1. Cu2HgGeTe2S2 (Fmm2): r2SCAN meta-GGA shear modulus 22 GPa, Young's modulus 58 GPa
2. YZrAs2 (P6_3/mmc): r2SCAN meta-GGA shear modulus 64 GPa, Young's modulus 159 GPa
3. CaGe2 (P-3m1): r2SCAN meta-GGA shear modulus 34 GPa, Young's modulus 85 GPa
4. Cu3Zr8N8S6 (R-3m): r2SCAN meta-GGA shear modulus 63 GPa, Young's modulus 165 GPa
5. Ca2Cu9Ti8Ru4O36 (Immm): r2SCAN meta-GGA shear modulus 106 GPa, Young's modulus 275 GPa
6. Ti2W8Se13S16 (P-1): r2SCAN+rVV10 shear modulus 19 GPa, Young's modulus 50 GPa
7. Y3ThGe3 (R3c): r2SCAN meta-GGA shear modulus 38 GPa, Young's modulus 97 GPa
8. ScAlO3 (P63cm): r2SCAN meta-GGA shear modulus 112 GPa, Young's modulus 284 GPa [measured: ScAlO3 (perovskite, Pnma): shear modulus = 140 GPa (isotropic aggregate value)]